DFT results

N in place of O with additional F near the interface of amorphous SiO2 atop amorphous InGaZnO4 in model 2, in the amorphous InGaZnO4, 6.4 Å away from interface 1 / r²SCAN (remark: one site in one model; its depth differs with its charge; not checked against measurements) / passivation reaction energy (negative if exothermic) exchanging atoms with F2 molecules (Fermi level at mid-gap of amorphous InGaZnO4) -2.39 eV / passivation reaction energy (negative if exothermic) from HF, releasing 1/2 H2 (Fermi level at mid-gap of amorphous InGaZnO4) 0.42 eV
oxygen-vacancy–fluorine complex near the interface of an amorphous Al2O3 film on amorphous InGaZnO4, in the amorphous InGaZnO4, 6.4 Å away from interface 1 / HISS (remark: one site in one model; the defect moves or rebonds away from this site; a lower structure may be missing; not checked against measurements) / passivation reaction energy (negative if exothermic) exchanging atoms with F2 molecules (Fermi level at mid-gap of amorphous InGaZnO4) -2.33 eV / passivation reaction energy (negative if exothermic) from HF, releasing 1/2 H2 (Fermi level at mid-gap of amorphous InGaZnO4) 0.71 eV